First-principles data

Compound  Symmetry  System  Theory  Remark  Energy with respect to the ferromagnetically initialized state [meV per Ni atom]
AgNiPt$_{4}$  P4/mmm, No. 123  spins alternating (001) planes  BEEF-vdW  doubtful: it includes the strain energy of another functional's geometry  -8.86
Pd2Ni  Pnma  no spin  r2SCAN-L  doubtful: it includes the strain energy of another functional's geometry  152.9
Ca2NiO4  I4/mmm  no spin  mBEEF  doubtful: it includes the strain energy of another functional's geometry  9.04
Ni$_{3}$Pd  C2/m, No. 12  no spin  HSE06  doubtful: it includes the strain energy of another functional's geometry  634.9
GaLa$_{2}$NiO$_{6}$  C2/m, No. 12  no spin  GAM  doubtful: it includes the strain energy of another functional's geometry  186.5
Au$_{2}$NiPd$_{3}$  P4/mmm, No. 123  spins alternating (001) planes  r2SCAN  doubtful: it includes the strain energy of another functional's geometry  9.59
K$_{4}$NiO$_{4}$  C2/m, No. 12  no spin  optB88-vdW  doubtful: it includes the strain energy of another functional's geometry  322.6
Au5Ni4  C2/m  no spin  r2SCAN  doubtful: it includes the strain energy of another functional's geometry  17.96
hexagonal CsF$_{3}$Ni  -  spins alternating (0001) planes  PBEsol+SOC  doubtful: it includes the strain energy of another functional's geometry  19.75
NiO$_{3}$Sc  Pnma, No. 62  no spin  r2SCAN  -  262.1
Pt3Ni2  P-1  no spin  HSE12  doubtful: it includes the strain energy of another functional's geometry  1140
NiAg  Pmma  spins alternating (100) planes  HSE06  doubtful: it includes the strain energy of another functional's geometry  32.51
NiPd  Cmcm, No. 63  no spin  LAK  doubtful: it includes the strain energy of another functional's geometry  285.3
NiO$_{4}$Sr$_{2}$  I4/mmm, No. 139  no spin  r2SCAN  doubtful: it includes the strain energy of another functional's geometry  38.53
NiPt$_{5}$  P4/mmm, No. 123  spins alternating (110) planes  PBEsol  doubtful: differences from other cells or methods may come from unequal k-meshes, smearings or other settings  -26.68
Ni$_{5}$Sn  R32, No. 155  spins alternating (10-10) planes  TM  doubtful: it includes the strain energy of another functional's geometry  0.49
Ni$_{2}$O$_{6}$SnZr  R3, No. 146  spins alternating (0001) planes  sX-LDA  doubtful: it includes the strain energy of another functional's geometry  -0.49
Ni$_{4}$Pd$_{3}$  Imm2, No. 44  no spin  r2SCAN-L  doubtful: it includes the strain energy of another functional's geometry  102.7
GaNi$_{2}$Pd$_{8}$  C2/m, No. 12  spins alternating (110) planes  OFR2  doubtful: it includes the strain energy of another functional's geometry  49.95
Sr2NiO2Cl2  I4/mmm  spins alternating (101) planes  r2SCAN  doubtful: it includes the strain energy of another functional's geometry  -22.33
Ni$_{5}$Si  Cmmm, No. 65  no spin  PBEsol+SOC  doubtful: it includes the strain energy of another functional's geometry  -0.41
L12 Ni$_{3}$Pt  Pm-3m, No. 221  no spin  vdW-DF-cx  doubtful: it includes the strain energy of another functional's geometry  26.37
HfNb$_{2}$Ni$_{4}$Si$_{8}$Ta  I4mm, No. 107  no spin  OFR2  doubtful: it includes the strain energy of another functional's geometry  8.81
Ni$_{4}$Pd$_{5}$  Immm, No. 71  spins alternating (100) planes  rMS-RPBEl  doubtful: it includes the strain energy of another functional's geometry  30.44
Pt3Ni4  Immm  no spin  MS-B86bl  doubtful: it includes the strain energy of another functional's geometry  91.02
LaNi$_{2}$S$_{4}$  I4$_{1}$/a, No. 88  spins alternating (001) planes  optB88-vdW  doubtful: it includes the strain energy of another functional's geometry  8.37
F$_{6}$LiNiRb$_{2}$  Fm-3m, No. 225  no spin  r2SCAN  doubtful: it includes the strain energy of another functional's geometry  520.5
NiPt$_{2}$Zn  I4/mmm, No. 139  no spin  r2SCAN  -  201.9
AgBiNi$_{3}$Pd$_{3}$  Amm2, No. 38  no spin  SCAN+rVV10  doubtful: it includes the strain energy of another functional's geometry  42.58
PtNi9  P-6m2  no spin  BEEF-vdW  doubtful: it includes the strain energy of another functional's geometry  70.02
NiBi2O6  P42/mnm  no spin  WC  doubtful: it includes the strain energy of another functional's geometry  -409.5
K2NiPbO4  P2/m  spins alternating (010) planes  GAM  doubtful: it includes the strain energy of another functional's geometry  9.30